Relaxed structures from a DFT study of a Ge vacancy near the interface of HfO2 on Ge(001)

They can include metastable forms and reference structures, such as a clean host or a free molecule. Learned potentials proposed many of the starting structures, and made any amorphous part.

A periodic cell (Ge87H4Hf37O86, charge -2), relaxed in r2SCAN:
214
Lattice="11.3521 0 0 0 11.3521 0 -0.0988 -0.4446 27.7928" pbc="T T T"
Ge 0.377 2.438 0.492
Ge 8.16 5.504 0.534
Ge 5.864 7.923 0.484
Ge 11.099 8.745 0.506
Ge 2.669 0.027 0.621
Ge 3.29 4.984 0.648
Ge 5.102 3.208 0.667
Ge 8.79 11.286 0.715
Ge 9.81 7 1.718
Ge 7.072 9.765 1.726
Ge 4.198 6.871 1.943
Ge 4.202 1.35 1.964
Ge 1.459 4.078 1.967
Ge 6.928 4.072 2.047
Ge 1.313 9.88 2.004
Ge 10.101 1.388 2.092
Ge 11.276 5.579 3.198
Ge 5.659 11.194 3.233
Ge 2.77 8.377 3.3
Ge 8.462 8.392 3.278
Ge 8.483 2.719 3.381
Ge 2.767 2.651 3.476
Ge 5.621 5.572 3.476
Ge 0.002 11.237 3.545
Ge 7.063 1.232 4.737
Ge 9.893 4.197 4.748
Ge 1.334 6.95 4.711
Ge 4.223 9.809 4.717
Ge 4.188 4.116 4.837
Ge 7.056 7.025 4.799
Ge 9.848 9.778 4.797
Ge 1.401 1.293 4.945
Ge 5.648 2.677 6.178
Ge 11.281 2.76 6.234
Ge 2.74 5.549 6.189
Ge 8.475 5.596 6.198
Ge 5.618 8.418 6.208
Ge 11.286 8.357 6.182
Ge 2.845 11.191 6.249
Ge 8.437 11.201 6.214
Ge 4.257 1.288 7.649
Ge 9.853 1.296 7.619
Ge 7.046 4.141 7.594
Ge 4.151 6.989 7.6
Ge 1.365 9.766 7.609
Ge 1.353 4.163 7.667
Ge 9.867 6.982 7.661
Ge 7.032 9.816 7.669
Ge 11.305 -0.133 9.01
Ge 2.794 2.705 9.041
Ge 8.458 2.743 9.041
Ge 5.581 5.556 9.003
Ge 5.62 -0.14 9.097
Ge 11.284 5.581 9.082
Ge 2.743 8.364 9.073
Ge 8.468 8.417 9.107
Ge 1.436 1.206 10.433
Ge 7.06 1.32 10.461
Ge 4.197 4.148 10.479
Ge 9.885 4.139 10.49
Ge 1.263 7.022 10.55
Ge 6.956 6.99 10.453
Ge 9.985 9.783 10.538
Ge 4.087 9.869 10.475
Ge 8.575 -0.061 11.846
Ge 0.031 2.646 11.816
Ge 5.574 2.668 11.893
Ge 2.713 5.572 11.881
Ge 8.406 5.595 11.852
Ge 5.466 8.415 11.867
Ge 2.46 10.94 12.014
Ge 0.136 8.569 12.188
Ge 4.017 1.191 13.11
Ge 6.985 9.961 13.087
Ge 7.099 4.047 13.243
Ge 1.303 4.133 13.319
Ge 9.842 6.981 13.335
Ge 10.079 1.224 13.358
Ge 3.826 7.178 13.361
Ge 5.602 5.711 14.339
Ge 5.596 0.001 14.501
Ge 10.747 5.056 14.526
Ge 8.059 8.328 14.507
Ge 9.118 3.188 14.566
Ge 2.672 2.544 14.652
O 6.64 7.181 14.741
Ge 1.714 8.629 14.749
Ge 0.416 0.026 15.078
H 6.433 0.987 15.375
O 4.832 10.171 15.517
O 1.525 1.439 15.607
O 0.681 7.473 15.63
H 11.079 5.112 16.001
O 3.621 2.905 16.088
O 5.708 5.25 16.078
O 2.786 8.611 16.215
O 7.799 8.794 16.234
O 3.057 5.648 16.275
O 8.892 2.906 16.365
O 10.763 0.06 16.581
O 8.386 5.889 16.658
Hf 6.522 7.121 16.883
Hf 1.977 6.99 17.248
O 8.074 0.388 17.285
Hf 4.094 9.832 17.342
O 2.085 10.745 17.407
O 4.357 0.672 17.465
O 5.873 3.044 17.471
Hf 7.585 4.15 17.452
Hf 4.058 4.417 17.456
O 4.899 7.958 17.465
Hf 2.483 1.369 17.733
O 10.128 8.743 17.822
Hf 6.281 1.124 17.949
O 0.248 5.945 17.893
Hf 9.813 1.501 18.007
O 2.139 3.38 18.022
Hf 9.73 6.764 18.115
Hf 8.197 9.834 18.074
Hf 0.301 10.145 18.225
O 6.136 10.28 18.229
O 6.012 5.571 18.423
O 7.757 7.693 18.54
O 0.507 1.052 18.689
O 8.094 2.498 18.843
O 10.522 3.377 18.791
O 2.864 5.713 18.783
O 1.631 8.467 18.796
O 8.521 5.106 18.983
O 9.743 10.992 18.97
Hf 0.872 4.375 19.153
O 3.911 9.888 19.486
O 2.857 1.17 19.798
O 4.266 3.745 19.792
O 5.804 0.986 19.866
Hf 6.922 6.412 19.967
O 10.106 6.837 20.042
O 7.763 10.106 20.121
O 0.457 10.305 20.204
Hf 9.084 3.684 20.422
Hf 5.71 10.221 20.446
O 6.053 8.144 20.519
O 1.247 3.029 20.71
Hf 3.425 5.46 20.726
Hf 2.4 9.107 20.659
Hf 0.981 1.008 20.827
O 10.145 1.614 20.85
Hf 4.433 2.085 20.852
O 1.27 5.587 20.861
Hf 9.513 10.51 21.065
O 3.386 7.39 21.203
O 7.882 5.225 21.265
O 5.39 5.771 21.419
O 10.5 4.47 21.613
Hf 10.904 6.765 21.831
O 9.525 8.7 21.975
O 4.203 9.565 21.968
O 2.006 10.83 21.977
O 8.113 2.952 22.127
O 0.911 8.29 22.062
O 5.427 0.33 22.238
O 8.338 0.159 22.443
O 3.163 1.749 22.404
O 3.01 4.435 22.439
Hf 5.168 7.763 22.352
O 10.874 -0.165 22.496
O 5.319 3.125 22.506
Hf 0.979 4.049 22.503
Hf 6.768 4.476 22.749
O 6.745 9.198 22.834
Hf 9.61 1.746 22.865
Hf 3.634 -0.129 23.243
O 0.365 2.117 23.158
O 9.513 6.461 23.335
O 6.77 6.682 23.31
Hf 0.629 9.778 23.417
O 0.681 5.817 23.483
Hf 8.389 8.222 23.68
Hf 6.737 -0.24 23.789
Hf 3.758 3.243 23.907
O 2.496 9.761 24.204
O 4.606 7.503 24.289
O 9.598 3.401 24.422
O 10.415 8.961 24.504
O 1.778 3.719 24.569
O 7.367 4.614 24.682
O 4.83 4.723 24.741
O 4.975 10.489 24.658
O 9.667 0.961 24.77
O 2.982 1.42 24.839
O 7.053 1.544 24.802
O 8.087 9.951 24.901
Hf 9.321 5.397 25.03
O 0.456 -0.245 25.139
Hf 1 1.716 25.099
Hf 6.064 6.295 25.24
Hf 1.412 5.72 25.414
O 8.097 7.036 25.459
Hf 3.656 8.841 25.567
O 2.191 7.494 25.725
Hf 9.866 10.519 25.656
Hf 8.537 2.314 25.799
O 10.962 5.719 26.121
O 11.101 2.383 26.642
O 5.228 7.789 26.633
O 8.632 4.107 26.949
O 2.534 4.859 26.877
O 8.615 0.515 27.044
H 5.477 2.366 27.049
H 0.325 7.936 26.988
O 3.33 9.944 27.215
O 1.524 0.843 27.622
O 6.687 6.023 27.587
O 9.905 9.69 27.638

A periodic cell (Ge87H4Hf37O86, charge -4), relaxed in r2SCAN:
214
Lattice="11.3521 0 0 0 11.3521 0 -0.0988 -0.4446 27.7928" pbc="T T T"
Ge 0.385 2.446 0.488
Ge 8.152 5.508 0.526
Ge 5.866 7.924 0.477
Ge 11.083 8.758 0.487
Ge 2.668 0.038 0.6
Ge 5.098 3.216 0.653
Ge 3.296 4.988 0.662
Ge 8.777 11.305 0.722
Ge 9.81 7.004 1.7
Ge 7.069 9.768 1.721
Ge 4.204 1.354 1.949
Ge 4.211 6.873 1.944
Ge 1.465 4.076 1.975
Ge 6.924 4.072 2.038
Ge 1.306 9.887 1.978
Ge 10.115 1.394 2.089
Ge 11.277 5.582 3.188
Ge 5.655 11.193 3.224
Ge 2.764 8.379 3.273
Ge 8.464 8.39 3.268
Ge 8.487 2.723 3.369
Ge 2.772 2.643 3.476
Ge 5.629 5.57 3.475
Ge 0.008 11.234 3.534
Ge 7.07 1.228 4.724
Ge 9.896 4.201 4.736
Ge 1.348 6.947 4.699
Ge 4.214 9.803 4.693
Ge 4.197 4.108 4.833
Ge 7.066 7.024 4.796
Ge 9.853 9.773 4.788
Ge 1.402 1.284 4.941
Ge 5.656 2.666 6.175
Ge 11.281 2.759 6.221
Ge 2.746 5.537 6.185
Ge 8.486 5.595 6.194
Ge 11.3 8.35 6.166
Ge 5.61 8.416 6.183
Ge 2.845 11.177 6.239
Ge 8.438 11.195 6.205
Ge 4.261 1.267 7.64
Ge 9.854 1.296 7.607
Ge 7.054 4.136 7.586
Ge 4.163 6.979 7.588
Ge 9.898 6.975 7.649
Ge 1.366 9.759 7.608
Ge 7.023 9.802 7.647
Ge 1.363 4.143 7.664
Ge 11.291 -0.144 8.998
Ge 2.803 2.672 9.033
Ge 8.46 2.736 9.037
Ge 5.593 5.542 8.994
Ge -0.03 5.582 9.08
Ge 2.75 8.346 9.063
Ge 8.48 8.417 9.052
Ge 5.621 11.193 9.094
Ge 1.436 1.177 10.431
Ge 7 6.992 10.407
Ge 7.052 1.311 10.461
Ge 4.189 4.134 10.46
Ge 9.918 4.128 10.471
Ge 4.114 9.819 10.483
Ge 9.971 9.761 10.512
Ge 1.3 7.011 10.57
Ge 8.593 -0.044 11.83
Ge 0.037 2.631 11.809
Ge 8.449 5.601 11.819
Ge 5.5 8.331 11.844
Ge 5.589 2.674 11.884
Ge 2.794 5.582 11.882
Ge 2.467 10.903 12.006
Ge 0.223 8.656 12.159
Ge 6.994 9.941 13.039
Ge 4.009 1.186 13.103
Ge 7.157 4.048 13.229
Ge 1.328 4.139 13.275
Ge 9.896 7.014 13.285
Ge 10.128 1.191 13.379
Ge 3.881 7.176 13.434
Ge 5.667 5.672 14.278
Ge 5.599 -0.026 14.466
Ge 9.15 3.166 14.52
Ge 10.759 5.05 14.48
Ge 8.088 8.334 14.48
Ge 2.659 2.55 14.651
O 6.683 7.172 14.718
Ge 1.538 8.639 14.872
Ge 0.423 0.007 15.111
H 6.438 0.963 15.338
O 4.838 10.172 15.524
O 1.514 1.482 15.654
H 11.128 5.146 15.948
O 0.501 7.618 15.972
O 3.625 2.932 16.078
O 5.731 5.247 16.055
O 7.816 8.802 16.221
O 8.904 2.918 16.348
O 3.021 5.665 16.307
O 2.77 8.576 16.26
O 10.729 0.113 16.617
O 8.405 5.904 16.649
Hf 6.537 7.121 16.842
O 8.045 0.394 17.272
Hf 1.951 7.009 17.323
Hf 4.088 9.812 17.325
Hf 7.589 4.157 17.418
Hf 4.057 4.44 17.435
O 2.076 10.736 17.441
O 4.348 0.67 17.457
O 5.874 3.047 17.459
O 4.934 7.964 17.467
Hf 2.48 1.368 17.708
Hf 6.266 1.133 17.94
O 10.085 8.78 17.903
Hf 9.802 1.514 17.967
O 0.239 5.899 17.974
O 2.165 3.373 18.051
Hf 9.746 6.775 18.094
Hf 8.186 9.843 18.07
Hf 0.273 10.166 18.234
O 6.123 10.282 18.245
O 6.011 5.565 18.409
O 7.752 7.691 18.524
O 0.517 1.051 18.706
O 8.085 2.509 18.835
O 10.531 3.354 18.808
O 2.871 5.704 18.821
O 1.599 8.466 18.861
O 8.537 5.106 18.956
O 9.712 11.042 18.975
Hf 0.884 4.349 19.178
O 3.901 9.866 19.486
O 2.865 1.166 19.81
O 4.28 3.742 19.833
O 5.803 0.987 19.864
Hf 6.928 6.416 19.934
O 10.079 6.85 20.049
O 7.763 10.095 20.128
O 0.394 10.308 20.225
Hf 9.084 3.679 20.401
Hf 5.706 10.216 20.425
O 6.047 8.139 20.51
Hf 2.397 9.096 20.677
Hf 0.988 1 20.806
O 1.256 3.017 20.75
Hf 3.432 5.448 20.751
O 10.158 1.612 20.876
Hf 4.432 2.073 20.863
O 1.268 5.58 20.886
Hf 9.515 10.531 21.058
O 7.883 5.224 21.236
O 3.385 7.385 21.225
O 5.398 5.772 21.423
O 10.499 4.456 21.617
Hf 10.9 6.751 21.817
O 9.529 8.72 21.991
O 4.203 9.565 21.973
O 1.997 10.824 21.972
O 8.111 2.955 22.117
O 0.904 8.281 22.079
O 5.421 0.334 22.236
Hf 5.178 7.763 22.346
O 8.327 0.174 22.443
O 3.166 1.747 22.427
O 10.858 -0.16 22.528
O 5.321 3.135 22.526
Hf 0.977 4.04 22.532
O 3.008 4.437 22.472
Hf 6.78 4.481 22.728
O 6.745 9.196 22.83
Hf 9.616 1.757 22.872
Hf 3.628 -0.134 23.239
O 0.357 2.128 23.222
O 9.504 6.457 23.325
O 6.772 6.681 23.31
Hf 0.605 9.777 23.421
O 0.66 5.802 23.504
Hf 8.39 8.224 23.674
Hf 6.733 -0.237 23.777
Hf 3.77 3.242 23.931
O 2.475 9.776 24.214
O 4.603 7.498 24.282
O 9.566 3.401 24.42
O 10.404 8.962 24.524
O 1.793 3.719 24.602
O 4.968 10.474 24.648
O 7.352 4.612 24.673
O 9.602 0.96 24.773
O 6.989 1.548 24.81
O 4.807 4.725 24.8
O 3.012 1.42 24.863
O 8.068 9.947 24.901
Hf 9.316 5.396 25.025
O 0.428 -0.229 25.148
Hf 1.033 1.713 25.141
Hf 6.058 6.293 25.241
Hf 1.404 5.718 25.429
O 8.099 7.031 25.457
Hf 3.654 8.842 25.554
O 2.188 7.494 25.714
Hf 9.841 10.53 25.658
Hf 8.483 2.321 25.788
O 10.948 5.72 26.127
O 11.108 2.403 26.64
O 5.226 7.797 26.627
O 8.619 4.107 26.938
O 2.504 4.882 26.909
O 8.584 0.534 27.049
H 5.47 2.378 27.032
H 0.291 7.957 26.959
O 3.332 9.948 27.2
O 1.546 0.872 27.583
O 6.682 6.023 27.565
O 9.882 9.706 27.631

A periodic cell (Ge87H4Hf37O86, charge +4), relaxed in HSE06:
214
Lattice="11.3521 0 0 0 11.3521 0 -0.0988 -0.4446 27.7928" pbc="T T T"
Ge 0.337 2.444 0.487
Ge 8.18 5.521 0.529
Ge 5.899 7.929 0.526
Ge 11.107 8.757 0.48
Ge 2.639 0.1 0.595
Ge 5.122 3.225 0.646
Ge 3.32 4.987 0.623
Ge 8.811 11.25 0.697
Ge 9.83 7.019 1.693
Ge 7.087 9.777 1.729
Ge 4.2 1.383 1.928
Ge 1.46 4.103 1.915
Ge 4.207 6.876 1.932
Ge 6.943 4.087 2.023
Ge 1.305 9.921 1.971
Ge 10.095 1.374 2.081
Ge 11.293 5.603 3.149
Ge 2.784 8.414 3.242
Ge 5.654 11.217 3.183
Ge 8.496 2.739 3.344
Ge 8.488 8.404 3.252
Ge 2.77 2.678 3.426
Ge 5.643 5.582 3.449
Ge 0.011 11.252 3.532
Ge 1.366 6.968 4.644
Ge 7.063 1.25 4.67
Ge 9.916 4.225 4.692
Ge 4.235 9.831 4.667
Ge 4.21 4.118 4.782
Ge 7.09 7.037 4.755
Ge 9.858 9.793 4.765
Ge 1.414 1.325 4.902
Ge 5.67 2.685 6.12
Ge 2.776 5.563 6.106
Ge 5.646 8.438 6.127
Ge 11.322 8.368 6.105
Ge 8.436 11.232 6.139
Ge 11.301 2.802 6.169
Ge 8.505 5.612 6.151
Ge 2.863 11.221 6.191
Ge 9.845 1.35 7.513
Ge 7.073 4.145 7.523
Ge 4.213 6.979 7.495
Ge 1.383 9.785 7.527
Ge 4.281 1.305 7.595
Ge 1.4 4.187 7.589
Ge 9.929 7.002 7.587
Ge 7.043 9.839 7.583
Ge 11.275 -0.101 8.859
Ge 5.623 5.555 8.919
Ge 2.804 8.359 8.923
Ge 5.646 -0.125 9.032
Ge 2.839 2.74 8.975
Ge 8.485 2.775 8.98
Ge 0.002 5.606 9.005
Ge 8.506 8.448 8.972
Ge 1.36 1.26 10.266
Ge 7.058 6.994 10.295
Ge 7.071 1.341 10.384
Ge 4.215 4.195 10.427
Ge 9.96 4.172 10.393
Ge 1.405 7.033 10.436
Ge 4.176 9.757 10.366
Ge 9.924 9.895 10.399
Ge 0.077 2.695 11.743
Ge 8.58 5.719 11.703
Ge 5.634 8.362 11.736
Ge 2.548 11.025 11.695
Ge 8.509 -0.037 11.825
Ge 5.582 2.671 11.784
Ge 0.174 8.667 11.824
Ge 2.738 5.573 11.881
O 1.328 9.919 12.545
Ge 7.283 4.043 13.001
Ge 4 1.205 13.112
Ge 7 9.884 13.084
Ge 9.983 1.387 13.245
Ge 4.266 6.929 13.227
Ge 1.339 4.128 13.289
Ge 10.023 7.129 13.287
Ge 5.992 5.579 14.281
Ge 5.404 -0.23 14.422
Ge 9.096 3.333 14.501
Ge 10.82 5.127 14.455
Ge 8.217 8.366 14.508
Ge 2.644 2.534 14.662
O 6.839 7.162 14.712
Ge 0.087 0.327 15.004
Ge 3.721 8.266 15.229
O 4.196 10.053 15.286
H 6.184 0.516 15.524
O 1.487 1.316 15.483
H 11.234 5.347 15.898
O 2.137 8.215 15.947
O 5.968 5.185 16.024
O 3.442 2.831 16.194
O 8.572 3.054 16.167
O 7.935 8.792 16.229
O 11.044 10.538 16.182
O 3.188 5.685 16.446
O 8.414 5.969 16.703
O 4.766 8.101 16.749
Hf 6.639 7.12 16.839
Hf 7.459 4.154 17.387
O 4.436 0.736 17.501
Hf 1.956 6.88 17.474
O 2.296 10.708 17.463
O 8.341 0.463 17.568
O 5.769 3.054 17.565
Hf 3.999 4.35 17.64
Hf 4.264 10.092 17.605
Hf 2.429 1.403 17.723
O 0.223 5.934 17.835
O 6.277 10.353 17.859
O 10.202 8.553 17.976
O 0.372 1.059 18.12
Hf 6.417 1.16 18.077
O 2.097 3.404 18.143
Hf 8.343 9.802 18.095
Hf 0.464 10.07 18.162
O 5.728 5.815 18.347
Hf 9.663 6.649 18.252
O 7.699 7.722 18.57
Hf 9.817 1.476 18.683
O 1.751 8.424 18.821
O 7.965 2.617 18.916
O 10.39 3.505 18.946
O 2.774 5.693 18.939
O 8.195 5.181 18.983
O 9.975 10.723 19.139
Hf 0.794 4.364 19.294
O 4.13 9.865 19.588
O 2.852 1.235 19.758
O 5.792 0.892 19.928
O 4.259 3.774 19.879
Hf 6.721 6.439 19.98
O 7.718 10.178 20.039
O 1.06 10.585 20.007
O 10.136 6.206 20.165
Hf 8.929 3.956 20.496
O 5.997 8.161 20.584
O 9.976 1.468 20.72
Hf 2.49 9.176 20.739
O 1.183 2.991 20.762
Hf 5.829 10.251 20.831
Hf 4.423 2.058 20.891
Hf 3.36 5.437 20.878
O 1.159 5.515 21.005
Hf 1.23 0.969 21.16
Hf 9.392 10.521 21.191
O 3.342 7.373 21.294
O 7.759 5.388 21.354
O 5.304 5.774 21.511
O 10.347 3.979 21.916
Hf 10.931 6.807 21.931
O 9.472 8.617 21.88
O 0.881 8.352 21.991
O 7.946 3.023 22.088
O 4.189 9.562 22.078
O 2.085 10.746 22.171
O 10.99 -0.27 22.318
O 3.029 1.677 22.331
O 5.397 0.381 22.367
Hf 5.103 7.759 22.446
O 8.303 0.261 22.477
O 2.943 4.405 22.533
O 5.219 3.089 22.555
Hf 0.907 3.984 22.608
O 6.735 9.347 22.698
Hf 9.578 1.958 22.832
Hf 6.651 4.504 22.821
O 0.392 1.987 23.175
O 6.745 6.799 23.349
Hf 3.655 -0.126 23.445
O 9.508 6.478 23.352
O 0.62 5.807 23.517
Hf 0.662 9.764 23.481
Hf 8.349 8.209 23.65
Hf 6.764 -0.144 23.934
Hf 3.749 3.28 23.98
O 2.512 9.744 24.331
O 9.571 3.409 24.44
O 4.581 7.492 24.36
O 10.367 8.986 24.422
O 1.7 3.669 24.616
O 4.884 4.75 24.648
O 9.602 0.954 24.663
O 7.364 4.702 24.677
O 5.031 10.491 24.746
O 3.014 1.42 24.845
O 7.032 1.613 24.916
O 8.041 9.915 24.883
O 0.411 -0.248 25.116
Hf 9.31 5.413 25.069
Hf 1.006 1.681 25.191
Hf 6.1 6.345 25.305
Hf 1.391 5.703 25.477
O 8.106 7.079 25.453
Hf 9.817 10.532 25.621
Hf 3.633 8.786 25.689
O 2.157 7.469 25.797
Hf 8.606 2.293 25.869
O 10.951 5.703 26.17
O 10.981 2.325 26.635
O 5.248 7.806 26.683
O 2.615 4.817 26.815
O 8.633 4.135 26.922
O 8.633 0.468 27.011
H 5.478 2.388 27.021
H 0.352 7.945 26.976
O 3.308 9.969 27.247
O 1.514 0.916 27.527
O 6.723 6.056 27.583
O 9.904 9.676 27.594

A periodic cell (Ge87H4Hf37O86, charge +4), relaxed in HSE06:
214
Lattice="11.3521 0 0 0 11.3521 0 -0.0988 -0.4446 27.7928" pbc="T T T"
Ge 0.336 2.436 0.49
Ge 8.172 5.515 0.531
Ge 5.888 7.927 0.526
Ge 11.095 8.75 0.493
Ge 2.637 0.086 0.615
Ge 3.303 4.988 0.632
Ge 5.106 3.22 0.66
Ge 8.808 11.248 0.692
Ge 9.815 7.011 1.713
Ge 7.078 9.775 1.732
Ge 1.449 4.096 1.929
Ge 4.199 6.871 1.942
Ge 4.193 1.379 1.954
Ge 6.931 4.083 2.033
Ge 1.293 9.909 1.989
Ge 10.085 1.369 2.087
Ge 11.28 5.59 3.167
Ge 5.652 11.211 3.204
Ge 2.772 8.402 3.259
Ge 8.466 8.4 3.268
Ge 2.758 2.678 3.448
Ge 8.481 2.727 3.356
Ge 5.628 5.574 3.464
Ge -0.009 11.242 3.547
Ge 7.056 1.242 4.703
Ge 9.903 4.205 4.71
Ge 1.351 6.958 4.664
Ge 4.221 9.825 4.683
Ge 4.195 4.12 4.814
Ge 7.063 7.033 4.776
Ge 9.83 9.787 4.79
Ge 1.405 1.308 4.913
Ge 5.647 2.67 6.146
Ge 2.758 5.569 6.146
Ge 11.305 8.362 6.12
Ge 11.287 2.769 6.185
Ge 8.481 5.596 6.157
Ge 5.612 8.43 6.158
Ge 2.856 11.215 6.215
Ge 8.418 11.221 6.192
Ge 7.056 4.131 7.535
Ge 1.37 9.775 7.545
Ge 4.265 1.29 7.641
Ge 9.862 1.315 7.565
Ge 1.394 4.149 7.599
Ge 4.174 7.001 7.559
Ge 9.907 6.989 7.588
Ge 6.981 9.843 7.632
Ge -0.032 -0.124 8.931
Ge 5.598 5.545 8.925
Ge 2.821 2.722 9.02
Ge 8.47 2.748 8.979
Ge 11.301 5.544 8.984
Ge 2.761 8.402 9.007
Ge 8.465 8.418 8.972
Ge 5.58 -0.142 9.131
Ge 7.011 6.99 10.307
Ge 1.362 1.27 10.372
Ge 7.092 1.318 10.406
Ge 9.925 4.139 10.406
Ge 4.21 4.194 10.446
Ge 1.374 6.955 10.431
Ge 9.864 9.9 10.415
Ge 4.054 9.804 10.545
Ge 8.493 5.644 11.689
Ge 11.064 8.199 11.708
Ge -0.005 2.671 11.785
Ge 5.673 2.735 11.773
Ge 5.598 8.356 11.758
Ge 8.555 0.007 11.893
Ge 2.721 5.551 11.915
Ge 2.616 -0.07 12.008
Ge 7.009 9.883 13.049
Ge 7.317 4.003 13.077
Ge 4.218 1.369 13.181
Ge 4.262 6.906 13.247
Ge 1.332 4.084 13.287
O 1.513 10.58 13.297
Ge 10.129 1.241 13.384
Ge 9.855 6.931 13.397
Ge 5.978 5.548 14.306
Ge 5.48 -0.227 14.453
Ge 9.127 3.173 14.526
Ge 10.806 4.989 14.505
Ge 8.156 8.354 14.506
Ge 0.568 0.014 14.655
Ge 2.724 2.569 14.656
O 6.777 7.162 14.721
Ge 3.744 8.278 15.227
O 4.242 10.061 15.268
O 1.659 1.275 15.396
H 6.318 0.428 15.569
H 11.194 5.318 15.933
O 2.158 8.219 15.926
O 0.017 10.401 15.972
O 5.952 5.174 16.051
O 3.479 2.887 16.204
O 8.571 3.017 16.199
O 7.911 8.794 16.217
O 3.209 5.706 16.443
O 8.4 5.974 16.689
O 4.77 8.114 16.757
Hf 6.629 7.117 16.857
Hf 7.474 4.158 17.388
O 8.353 0.458 17.531
O 4.469 0.749 17.451
Hf 1.961 6.894 17.457
O 2.352 10.723 17.46
Hf 2.45 1.418 17.644
O 5.781 3.068 17.588
Hf 4.016 4.371 17.645
Hf 4.288 10.102 17.601
O 0.227 5.941 17.815
O 10.199 8.581 17.89
O 6.295 10.356 17.868
O 0.378 1.042 18.023
Hf 0.476 10.105 18.037
Hf 6.433 1.166 18.059
O 2.1 3.407 18.128
Hf 8.349 9.806 18.085
Hf 9.677 6.679 18.231
O 5.745 5.833 18.367
Hf 9.834 1.476 18.62
O 7.713 7.728 18.566
O 1.762 8.444 18.782
O 7.969 2.605 18.904
O 10.399 3.505 18.925
O 2.769 5.703 18.93
O 8.23 5.175 18.982
O 9.998 10.732 19.09
Hf 0.803 4.365 19.273
O 4.151 9.875 19.583
O 2.875 1.259 19.71
O 5.804 0.898 19.911
O 4.264 3.796 19.867
O 1.085 10.609 19.944
Hf 6.757 6.443 19.992
O 7.74 10.188 20.03
O 10.141 6.337 20.142
Hf 8.912 3.887 20.477
O 6.026 8.166 20.587
O 9.933 1.484 20.673
O 1.182 2.994 20.745
Hf 2.485 9.192 20.695
Hf 5.846 10.259 20.824
Hf 4.435 2.071 20.858
Hf 3.362 5.454 20.864
O 1.147 5.523 20.989
Hf 1.28 0.969 21.101
Hf 9.416 10.547 21.158
O 7.775 5.351 21.346
O 3.347 7.388 21.273
O 5.313 5.781 21.502
O 10.339 3.969 21.884
Hf 10.932 6.843 21.914
O 9.484 8.654 21.883
O 0.889 8.378 21.972
O 7.94 2.996 22.098
O 4.199 9.572 22.063
O 2.094 10.749 22.141
O 11.006 -0.224 22.291
O 3.043 1.671 22.292
O 5.418 0.388 22.357
Hf 5.105 7.768 22.432
O 8.321 0.252 22.47
O 5.219 3.097 22.537
O 2.937 4.408 22.509
Hf 0.898 4 22.589
O 6.738 9.354 22.7
Hf 9.595 1.948 22.82
Hf 6.656 4.5 22.816
O 0.396 2.014 23.181
O 9.505 6.496 23.336
O 6.75 6.805 23.336
Hf 3.667 -0.122 23.417
O 0.613 5.816 23.507
Hf 0.666 9.794 23.458
Hf 8.352 8.23 23.639
Hf 6.772 -0.135 23.927
Hf 3.75 3.292 23.957
O 2.513 9.76 24.317
O 9.575 3.416 24.431
O 4.591 7.511 24.353
O 10.38 9.004 24.411
O 1.71 3.693 24.608
O 4.883 4.759 24.634
O 9.604 0.959 24.658
O 7.366 4.709 24.674
O 5.033 10.505 24.737
O 3.013 1.435 24.816
O 7.032 1.619 24.919
O 8.049 9.925 24.884
Hf 9.312 5.426 25.046
O 0.418 -0.23 25.104
Hf 1.009 1.703 25.167
Hf 6.104 6.357 25.291
O 8.105 7.088 25.444
Hf 1.387 5.713 25.467
Hf 9.829 10.539 25.617
Hf 3.631 8.801 25.679
O 2.161 7.479 25.782
Hf 8.61 2.302 25.859
O 10.945 5.716 26.158
O 10.995 2.325 26.637
O 5.239 7.804 26.683
O 2.592 4.833 26.832
O 8.631 4.134 26.927
O 8.643 0.473 27.012
H 5.466 2.374 27.04
H 0.35 7.93 26.996
O 3.305 9.965 27.257
O 1.512 0.899 27.556
O 6.722 6.059 27.587
O 9.905 9.672 27.597
